Computed values

r²SCAN gives La3Rh2Ir (space group C2/m) a ħω_p of 3.00 eV, a root-mean-square Fermi velocity of 5.01 ×10⁵ m/s, a ρλ of 29.7 ×10⁻¹⁶ Ω m², a minimum plasma frequency of 2.89 eV, a highest plasma frequency ω_p in any direction of 3.08 eV and a resistivity × MFP along the best axis of 28.1 ×10⁻¹⁶ Ω m².
r²SCAN gives Hf2V3Cr (space group R-3m) a ħω_p of 3.11 eV, a root-mean-square Fermi velocity of 2.08 ×10⁵ m/s, a ρλ of 12.1 ×10⁻¹⁶ Ω m², a minimum plasma frequency of 3.03 eV, a highest plasma frequency ω_p in any direction of 3.14 eV and a resistivity × MFP along the best axis of 12.0 ×10⁻¹⁶ Ω m².
r²SCAN predicts that PuNi3-type ThFe3 has a ħω_p of 2.92 eV, a root-mean-square Fermi velocity of 2.43 ×10⁵ m/s, a ρλ of 15.9 ×10⁻¹⁶ Ω m², a minimum plasma frequency of 2.84 eV, a highest plasma frequency ω_p in any direction of 3.06 eV and a resistivity × MFP along the best axis of 15.4 ×10⁻¹⁶ Ω m².
r²SCAN gives CaAg3Al2 (space group Cmmm) a ħω_p of 5.46 eV, a root-mean-square Fermi velocity of 8.37 ×10⁵ m/s, a ρλ of 14.8 ×10⁻¹⁶ Ω m², a minimum plasma frequency of 4.93 eV, a highest plasma frequency ω_p in any direction of 5.98 eV and a resistivity × MFP along the best axis of 12.7 ×10⁻¹⁶ Ω m².
r²SCAN predicts that Ca4AgAu3 (space group I4/mmm) has a ħω_p of 6.07 eV, a root-mean-square Fermi velocity of 7.00 ×10⁵ m/s, a ρλ of 10.2 ×10⁻¹⁶ Ω m², a minimum plasma frequency of 5.97 eV, a highest plasma frequency ω_p in any direction of 6.12 eV and a resistivity × MFP along the best axis of 9.99 ×10⁻¹⁶ Ω m².
r²SCAN predicts that La2Fe5C4 (space group Fmmm) has a ħω_p of 2.56 eV, a root-mean-square Fermi velocity of 2.25 ×10⁵ m/s, a ρλ of 18.7 ×10⁻¹⁶ Ω m², a minimum plasma frequency of 2.46 eV, a highest plasma frequency ω_p in any direction of 2.75 eV and a resistivity × MFP along the best axis of 17.9 ×10⁻¹⁶ Ω m².
r²SCAN gives NbVW2 (space group Immm) a ħω_p of 7.05 eV, a root-mean-square Fermi velocity of 6.10 ×10⁵ m/s, a ρλ of 6.74 ×10⁻¹⁶ Ω m², a minimum plasma frequency of 6.53 eV, a highest plasma frequency ω_p in any direction of 7.40 eV and a resistivity × MFP along the best axis of 6.36 ×10⁻¹⁶ Ω m².
r²SCAN+rVV10 predicts that La5Sn2P2 (space group Cmce) has a ħω_p of 1.73 eV, a root-mean-square Fermi velocity of 2.13 ×10⁵ m/s, a ρλ of 36.9 ×10⁻¹⁶ Ω m², a minimum plasma frequency of 1.51 eV, a highest plasma frequency ω_p in any direction of 1.89 eV and a resistivity × MFP along the best axis of 31.3 ×10⁻¹⁶ Ω m².
r²SCAN gives TiVFe4 (space group F-43m) a ħω_p of 3.45 eV, a root-mean-square Fermi velocity of 2.16 ×10⁵ m/s, a ρλ of 11.6 ×10⁻¹⁶ Ω m² and a spin polarization P of the electric current of 54 %.
r²SCAN+rVV10 gives Ag3Te2 (space group P4mm) a ħω_p of 3.42 eV, a root-mean-square Fermi velocity of 5.11 ×10⁵ m/s, a ρλ of 23.0 ×10⁻¹⁶ Ω m², a minimum plasma frequency of 2.81 eV, a highest plasma frequency ω_p in any direction of 3.69 eV and a resistivity × MFP along the best axis of 20.8 ×10⁻¹⁶ Ω m².
r²SCAN gives Ti2CoCu (space group P4/mmm) a ħω_p of 4.04 eV, a root-mean-square Fermi velocity of 4.26 ×10⁵ m/s, a ρλ of 13.4 ×10⁻¹⁶ Ω m², a minimum plasma frequency of 3.86 eV, a highest plasma frequency ω_p in any direction of 4.37 eV and a resistivity × MFP along the best axis of 11.1 ×10⁻¹⁶ Ω m².
r²SCAN predicts that Mg4AlSn (space group P4/mmm) has a ħω_p of 4.41 eV, a root-mean-square Fermi velocity of 7.52 ×10⁵ m/s, a ρλ of 20.3 ×10⁻¹⁶ Ω m², a minimum plasma frequency of 4.10 eV, a highest plasma frequency ω_p in any direction of 4.56 eV and a resistivity × MFP along the best axis of 19.4 ×10⁻¹⁶ Ω m².
r²SCAN+rVV10 gives HfNbTe4 (space group C2/m) a ħω_p of 3.13 eV, a root-mean-square Fermi velocity of 4.59 ×10⁵ m/s, a ρλ of 24.6 ×10⁻¹⁶ Ω m², a minimum plasma frequency of 1.45 eV, a highest plasma frequency ω_p in any direction of 3.78 eV and a resistivity × MFP along the best axis of 17.4 ×10⁻¹⁶ Ω m².
r²SCAN gives Au9ZnIn2 (space group P-1) a ħω_p of 6.06 eV, a root-mean-square Fermi velocity of 10.1 ×10⁵ m/s, a ρλ of 14.3 ×10⁻¹⁶ Ω m², a minimum plasma frequency of 5.75 eV, a highest plasma frequency ω_p in any direction of 6.32 eV and a resistivity × MFP along the best axis of 13.6 ×10⁻¹⁶ Ω m².
r²SCAN gives Sc2ZrSnC (space group P4/mmm) a ħω_p of 3.57 eV, a root-mean-square Fermi velocity of 4.18 ×10⁵ m/s, a ρλ of 16.6 ×10⁻¹⁶ Ω m², a minimum plasma frequency of 3.40 eV, a highest plasma frequency ω_p in any direction of 3.89 eV and a resistivity × MFP along the best axis of 14.4 ×10⁻¹⁶ Ω m².
r²SCAN gives Zr2IrAl3 (space group R-3m) a ħω_p of 3.94 eV, a root-mean-square Fermi velocity of 4.55 ×10⁵ m/s, a ρλ of 15.4 ×10⁻¹⁶ Ω m², a minimum plasma frequency of 3.64 eV, a highest plasma frequency ω_p in any direction of 4.47 eV and a resistivity × MFP along the best axis of 12.5 ×10⁻¹⁶ Ω m².
r²SCAN+rVV10 gives Cr4TiTe8 (space group P-3m1) a ħω_p of 1.74 eV, a root-mean-square Fermi velocity of 3.85 ×10⁵ m/s, a ρλ of 66.0 ×10⁻¹⁶ Ω m², a minimum plasma frequency of 1.61 eV, a highest plasma frequency ω_p in any direction of 1.98 eV and a resistivity × MFP along the best axis of 53.2 ×10⁻¹⁶ Ω m².
r²SCAN gives Sr2Al3Ge (space group R-3m) a ħω_p of 4.45 eV, a root-mean-square Fermi velocity of 6.47 ×10⁵ m/s, a ρλ of 17.6 ×10⁻¹⁶ Ω m², a minimum plasma frequency of 4.07 eV, a highest plasma frequency ω_p in any direction of 4.63 eV and a resistivity × MFP along the best axis of 16.5 ×10⁻¹⁶ Ω m².
r²SCAN predicts that Nb3Rh4Cu (space group Pmma) has a ħω_p of 3.26 eV, a root-mean-square Fermi velocity of 3.15 ×10⁵ m/s, a ρλ of 15.8 ×10⁻¹⁶ Ω m², a minimum plasma frequency of 3.09 eV, a highest plasma frequency ω_p in any direction of 3.35 eV and a resistivity × MFP along the best axis of 14.6 ×10⁻¹⁶ Ω m².
r²SCAN predicts that ScNb3C4 (space group Cmmm) has a ħω_p of 5.13 eV, a root-mean-square Fermi velocity of 6.33 ×10⁵ m/s, a ρλ of 12.4 ×10⁻¹⁶ Ω m², a minimum plasma frequency of 4.84 eV, a highest plasma frequency ω_p in any direction of 5.27 eV and a resistivity × MFP along the best axis of 11.4 ×10⁻¹⁶ Ω m².
r²SCAN predicts that Co2FeSi (space group P4/mmm) has a ħω_p of 5.63 eV, a root-mean-square Fermi velocity of 5.86 ×10⁵ m/s, a ρλ of 11.3 ×10⁻¹⁶ Ω m², a minimum plasma frequency of 5.53 eV, a highest plasma frequency ω_p in any direction of 5.68 eV and a resistivity × MFP along the best axis of 10.8 ×10⁻¹⁶ Ω m².
r²SCAN gives SrMgPt2Al (space group I-4m2) a ħω_p of 5.24 eV, a root-mean-square Fermi velocity of 7.47 ×10⁵ m/s, a ρλ of 14.3 ×10⁻¹⁶ Ω m², a minimum plasma frequency of 5.09 eV, a highest plasma frequency ω_p in any direction of 5.53 eV and a resistivity × MFP along the best axis of 14.2 ×10⁻¹⁶ Ω m².
r²SCAN gives Ni2Pd3 (space group C2/c) a ħω_p of 4.83 eV, a root-mean-square Fermi velocity of 3.71 ×10⁵ m/s, a ρλ of 10.8 ×10⁻¹⁶ Ω m², a minimum plasma frequency of 4.60 eV, a highest plasma frequency ω_p in any direction of 5.17 eV and a resistivity × MFP along the best axis of 10.2 ×10⁻¹⁶ Ω m².
r²SCAN gives Pt3CuB (space group R-3m) a ħω_p of 5.26 eV, a root-mean-square Fermi velocity of 5.40 ×10⁵ m/s, a ρλ of 11.0 ×10⁻¹⁶ Ω m², a minimum plasma frequency of 5.18 eV, a highest plasma frequency ω_p in any direction of 5.29 eV and a resistivity × MFP along the best axis of 10.7 ×10⁻¹⁶ Ω m².
r²SCAN predicts that V3Ir7 (space group C2/m) has a ħω_p of 4.12 eV, a root-mean-square Fermi velocity of 3.58 ×10⁵ m/s, a ρλ of 12.0 ×10⁻¹⁶ Ω m², a minimum plasma frequency of 3.72 eV, a highest plasma frequency ω_p in any direction of 4.44 eV and a resistivity × MFP along the best axis of 9.30 ×10⁻¹⁶ Ω m².
r²SCAN gives SrMg2Au2In (space group P-3m1) a ħω_p of 4.98 eV, a root-mean-square Fermi velocity of 7.86 ×10⁵ m/s, a ρλ of 17.0 ×10⁻¹⁶ Ω m², a minimum plasma frequency of 3.37 eV, a highest plasma frequency ω_p in any direction of 5.62 eV and a resistivity × MFP along the best axis of 14.4 ×10⁻¹⁶ Ω m².
r²SCAN gives Zr2Rh2In3 (space group C2/m) a ħω_p of 3.18 eV, a root-mean-square Fermi velocity of 3.87 ×10⁵ m/s, a ρλ of 20.9 ×10⁻¹⁶ Ω m², a minimum plasma frequency of 2.32 eV, a highest plasma frequency ω_p in any direction of 3.60 eV and a resistivity × MFP along the best axis of 16.4 ×10⁻¹⁶ Ω m².
r²SCAN predicts that LiSrGa (space group I4/mmm) has a ħω_p of 3.17 eV, a root-mean-square Fermi velocity of 5.57 ×10⁵ m/s, a ρλ of 28.4 ×10⁻¹⁶ Ω m², a minimum plasma frequency of 1.47 eV, a highest plasma frequency ω_p in any direction of 3.74 eV and a resistivity × MFP along the best axis of 20.6 ×10⁻¹⁶ Ω m².
r²SCAN+rVV10 predicts that CoPd2Se6 (space group C2/m) has a ħω_p of 2.52 eV, a root-mean-square Fermi velocity of 4.22 ×10⁵ m/s, a ρλ of 36.6 ×10⁻¹⁶ Ω m², a minimum plasma frequency of 1.52 eV, a highest plasma frequency ω_p in any direction of 3.08 eV and a resistivity × MFP along the best axis of 27.5 ×10⁻¹⁶ Ω m².
r²SCAN predicts that PdRhO4 (space group P21/c) has a ħω_p of 1.03 eV, a root-mean-square Fermi velocity of 1.79 ×10⁵ m/s, a ρλ of 89.7 ×10⁻¹⁶ Ω m², a minimum plasma frequency of 0.68 eV, a highest plasma frequency ω_p in any direction of 1.26 eV and a resistivity × MFP along the best axis of 62.9 ×10⁻¹⁶ Ω m².
r²SCAN gives Ce6Mg23Ge (space group Fm-3m) a ħω_p of 2.03 eV, a root-mean-square Fermi velocity of 2.37 ×10⁵ m/s, a ρλ of 32.1 ×10⁻¹⁶ Ω m² and a spin polarization P of the electric current of 5 %.
r²SCAN predicts that LaMn4Al8 (space group I4/mmm) has a ħω_p of 2.57 eV, a root-mean-square Fermi velocity of 3.52 ×10⁵ m/s, a ρλ of 27.6 ×10⁻¹⁶ Ω m², a minimum plasma frequency of 2.42 eV, a highest plasma frequency ω_p in any direction of 2.86 eV and a resistivity × MFP along the best axis of 21.3 ×10⁻¹⁶ Ω m².